crystal & symmetry & case & method & remark & result \\
\hline
clean C54-TiSi$_2$(001) & - & reaction MoCl5 → MoCl4* + Cl* at a full inhibitor layer of acetic acid (bound by AcOH → C2H3O2* + H*; 3.2 per nm²), A = 1.57 nm², P = 10 Pa & transition-state theory on rev-vdW-DF2//r²SCAN+rVV10 & not checked against measurements; an unconfirmed saddle; the slab has a lower form; with estimated vibrations & Arrhenius activation energy of the reaction from the adsorbed state at 400 °C 0.09 eV; log10 of the rate constant from the adsorbed state in s⁻¹ at 400 °C 12.5; decadic logarithm of the reaction probability per incident molecule at 400 °C 0.0 \\
Ru & P6$_3$/mmc, hexagonal & cleavage fracture along a (0001) sheet of B_i defects, Γ_B = 3.95 nm⁻² (1 per 4 primitive 2D cells), cell charge q = 0, cleaved between atomic planes spaced by 2.13 Å & r2SCAN & not checked against measurements & relaxed ΔW$_{sep}$ per B atom (bulk-to-surface E$_{seg}$, negative if embrittling) -1.17 eV; relative change in relaxed W$_{sep}$ vs. the pure crystal -12.9 %; relaxed W$_{sep}$ (total for the two surfaces) 5.00 J/m² \\
the reaction SiHF3* → SiF3* + H* on W(110) & - & - & harmonic transition-state theory on rev-vdW-DF2 & this method missed its lab check on barriers; it probably has a faster way to split; no saddle was found on the path & log10 k$_f$(200 °C) in s⁻¹ 12.4; log10 k$_f$(300 °C) in s⁻¹ 12.6; log10 k$_f$(400 °C) in s⁻¹ 12.7; 300 °C reverse rate constant per site at unit coverages, log10(k/s⁻¹) -0.7; log₁₀ of the surface reaction probability per collision from the gas phase at 300 °C -1.0 \\
amorphous In-Ga-Zn oxide (In:Ga:Zn = 3:1:1) & - & O atom (bonded to 2 In, 1 Ga and 1 Zn; 2.53 Å from the defect) at an O vacancy holding two H (charge +2; as one H on metal and a hydroxyl; the missing O was bonded to 1 In and 3 Zn; nearest metals In at 2.0 Å, Zn at 2.1 Å, Zn at 2.3 Å, Zn at 2.8 Å and Zn at 3.1 Å) & LAK on r²SCAN geometries & such values missed their lab check; a learned potential made the glass & ¹⁷O quadrupolar coupling constant C_Q 2.57 MHz \\
Cu3Au-type Ni$_3$Sn & - & DFT-r2SCAN optimised crystal structure & PBEsol & - & specific Sharvin conductance, (001) plane 0.215 ×10¹⁵ S/m²; specific Sharvin conductance, (110) plane 0.237 ×10¹⁵ S/m²; specific Sharvin conductance, (111) plane 0.237 ×10¹⁵ S/m² \\
pristine MgO(100) & - & surface Mg atom (bonded to 5 O, and to Cl of the adsorbate; 0.1 Å above the adsorbate-free surface's top heavy atom; one of 3 alike) beside intact adsorbed Si2Cl6, adsorbate coverage of 0.71 per nm² & HSE06 ΔSCF on r²SCAN+rVV10 geometries & its lab check passed, but had no case like this; a bond of the surface opens & Mg 2p3/2 relative binding energy (substrate line set to zero) 0.80 eV \\
pre-reaction complex for the gas-phase abstraction reaction TiBr$_4$ + H → TiBr$_3$ + HBr & - & in the doublet electronic state & PBE0-D3(BJ)//ωB97X-D3(BJ) & not checked against measurements & 298 K enthalpy referenced to the isolated reactants -1.7 kJ/mol \\
pristine TiN(100) & - & (dimethylamino)trimethylsilane adsorbed, A = 1.16 nm², P = 10 Pa & transition-state theory on rev-vdW-DF2//r²SCAN+rVV10 & not checked against measurements & log10(equilibrium coverage) of the molecularly adsorbed species at 250 °C, as a fraction of sites and with reactions neglected -6.6 \\
SO$_2$ on the Si(100)-(2×1):Cl surface, one Cl on every dimer atom & - & coverage 0.85 per nm², reacted: 1 of its O on 1 Si, its S on 1 Si, inserted into a surface bond, and in the surface 1 Si-Si bond opened & r²SCAN+rVV10 & not checked against measurements; other products may be lower & reactive chemisorption energy, gas-phase reference (negative = exothermic) -0.33 eV \\
perovskite-type SrTiO$_3$ & - & (001) epitaxial film at a biaxial misfit strain of -2%, I4cm phase & HSE06 on r²SCAN+rVV10 geometries & not checked against measurements & calculated energy band gap 3.70 eV \\
the gas-phase dissociative ionization e⁻ + NiCl2(OH2) → NiCl(OH2)⁺ + Cl + 2 e⁻ & - & - & ωB97M-V//ωB97X-D3(BJ) & not checked against measurements & E$_{th}$ (thermochemical, 0 K) 11.39 eV \\
AlHCl$_2$ on the (111) surface of iridium & - & - & detailed balance with unit sticking on optB88-vdW//rev-vdW-DF2 & the same calculation in rev-vdW-DF2 missed its lab check on binding energies; a bond is so stretched that an adsorbate may be little more than its pieces & log10(k$_d$/s⁻¹) for desorption at 200 °C -14.1; log10(k$_d$/s⁻¹) for desorption at 300 °C -8.7; log10(k$_d$/s⁻¹) for desorption at 400 °C -5.0 \\